{"formula": "Ni2B", "sg": "I4/mcm", "case": "silver at the nickel position (Ag_{Ni}), substituted fraction x = 1/16", "xc": "DFT (LDA)", "average DOS within approximately ±0.4 eV of the Fermi level [states/eV per atom]": 0.610}
{"formula": "Cu7Pt4Rh", "sg": "P-3m1", "xc": "HSEsol", "average DOS within approximately ±0.4 eV of the Fermi level [states/eV per atom]": 0.359, "modulus of rigidity (Hill average) [GPa]": 84.37, "aggregate Young's modulus Y (VRH) [GPa]": 223.6, "C11 [GPa]": 392.0, "C12 [GPa]": 147.7, "C13 [GPa]": 132.5}
{"formula": "RuTa2N3", "sg": "P-62m", "xc": "PET-OMAD-S (machine-learned potential)", "volume [Å³/atom]": 10.9}
{"formula": "Mg3Ba4", "sg": "I4/mmm", "case": "lanthanum at the barium position (La_{Ba}) (4-fold site), substituted fraction x = 1/20", "xc": "SG4", "remark": "doubtful: it includes the strain energy of another functional's geometry", "substitution energy [eV]": 0.47}